Computed values

Q: What does rev-vdW-DF2 give for an ordered monolayer of the thiol C6H5F9S (R-SH → RS* + ½ H2, R = 1H,1H,2H,2H-perfluorohexyl) on bare Al(111) (2.42 molecules per nm², 1 per cell)?
A: The number of gauche bonds in the tails is 0 per cell, the mean number of bonds to the surface is 2 per molecule and the mean bond length from the molecule's S to the surface's Al is 2.45 Å.

Task: estimate the rev-vdW-DF2 result for an ordered monolayer of the sulfonic acid C12H26O3S (R-SO3H → RSO3* + H*, R = dodecyl, H* on a surface anion) on clean RuO2(110) (3.4 molecules per nm², 2 per cell) (remark: r2SCAN+rVV10's magnetism here may be an artefact; without spin, though the layer may be magnetic).
Answer: number of gauche bonds in the tails 0 per cell, mean number of bonds to the surface 1.5 per molecule and mean bond length from the molecule's O to the surface's Ru 2.08 Å

Q: What does rev-vdW-DF2 give for an ordered monolayer of the alcohol C12H26O (R-OH → RO* + ½ H2, R = dodecyl) on pristine (111) facet of Ir (5.24 molecules per nm², 1 per cell)?
A: The number of gauche bonds in the tails is 0 per cell, the mean number of bonds to the surface is 1 per molecule and the bond length from the molecule's O to the surface's Ir is 1.98 Å.

Task: estimate the rev-vdW-DF2 result for an ordered monolayer of the phosphonic acid C10H6F17O3P (R-PO(OH)2 → RPO3* + H2, R = 1H,1H,2H,2H-perfluorodecyl) on bare Au(111) (2.75 molecules per nm², 1 per cell) (remark: without the herringbone reconstruction).
Answer: number of gauche bonds in the tails 0 per cell, mean number of bonds to the surface 3 per molecule and mean bond length from the molecule's O to the surface's Au 2.15 Å